rhombohedral InNi8Zr3 in R3m was studied in r2SCAN meta-GGA, where its principal component of the electric field gradient at the indium site equals 1.08 ×10²¹ V/m², its indium electric field gradient (EFG) asymmetry parameter equals 0.00, its unsigned quadrupole coupling constant (QCC) of In equals 20.2 MHz and its highest pure quadrupole resonance frequency of indium equals 3.37 MHz.

hexagonal GaAuBa in P6_3/mmc was studied in r2SCAN meta-GGA, where its N(EF) including spin-orbit coupling equals 0.53 per eV per atom.

orthorhombic InCu5Pd6 in Cmmm was studied in r2SCAN meta-GGA, where its nearest-neighbour Pd–Cu distance equals 2.57 Å and its nearest-neighbour Pd–In distance equals 2.66 Å.

orthorhombic Cd2ClF3 in Cmcm was studied in r2SCAN meta-GGA, where its c-axis hole mass mh,c equals 1.7 m_e, its hole mass along the a-axis equals 2.5 m_e and its hole effective mass along the b axis equals 5.0 m_e.